DFT results

r2SCAN+rVV10 shifted to the HSE06 gap run on C4H4CuN2O4Re (P21/c) finished: RI (long-wavelength limit) = 2.00, high-frequency relative permittivity = 4.02, 589 nm refractive index = 2.16, long-wavelength birefringence = 0.270, birefringence at a wavelength of 589 nm = 0.437, direct absorption onset at α = 1 μm⁻¹ = 2.48 eV
r2SCAN shifted to the HSE06 gap run on Ca3B2N4 (C2/m) finished: direct absorption onset at α = 1 μm⁻¹ = 4.39 eV, theoretical absorption onset energy minus bandgap = 0.48 eV, direct absorption onset at α = 10 μm⁻¹ = 4.81 eV, 589 nm absorption coefficient due to k-conserving transitions = 0.00 per μm, photovoltaic efficiency limit of a 0.5 μm film from direct optical transitions = 0.0 %
DFT-HSE06 run on triclinic RbCr₂F₁₂ (P1) finished: maximum absolute site-projected moment within Cr spheres = 0.54 Bohr magnetons
r2SCAN+rVV10 run on orthorhombic Ag₈SnTe₆ (Pmn2₁) finished: nearest-neighbour bond length d(Ag–Te) = 2.69 angstrom, nearest-neighbour bond length d(Sn–Te) = 2.70 angstrom